Simulation summary

According to DFT-HSE06, the (10-10) surface of MgPdF6 (R-3) (7.2 Å film) (remark: doubtful: it includes the strain energy of another functional's geometry) has a surface energy of 1.50 J/m2.

According to DFT-HSE06, a Ca1 Cu1 Mg1(1 0 0) slab (P4/nmm, tetragonal) (8.5-Å-thick slab) (remark: doubtful: it includes the strain energy of another functional's geometry) has a surface energy of 0.70 J/m2.

According to SevenNet-l3i5 (machine-learned potential), the (001) surface of cubic CaZrF6 (Fm-3m) (12.8 Å film) has a surface energy of 0.35 J/m2.

At the DFT-HSE06 level, a Ba1 Ca8 Sr4(1 0 0) slab (C2/m, monoclinic) (6.3-Å-thick slab) (remark: doubtful: it includes the strain energy of another functional's geometry) shows a surface energy of 0.46 J/m2.

According to DFT (LDA), an In5 N4 P1(11$\bar{2}$0) slab (R3m, rhombohedral) (5.4-Å-thick slab) has a surface energy of 1.25 J/m2.

At the r²SCAN+SOC level, a Cu2 Hf1 Sc3(1 1 0) slab (P4/mmm, tetragonal) (6.8-Å-thick slab) (remark: doubtful: it includes the strain energy of another functional's geometry) shows a surface energy of 1.48 J/m2.

According to vdW-DF-C09, the (010) surface of Ag3O4 (P21/c) (4.6 Å film) has a surface energy of 1.20 J/m2.

According to DFT-r2SCAN, a Hf1 Sb2 Sr1(11$\bar{2}$0) slab (R$\bar{3}$m, rhombohedral) (6.3-Å-thick slab) has a surface energy of 0.90 J/m2.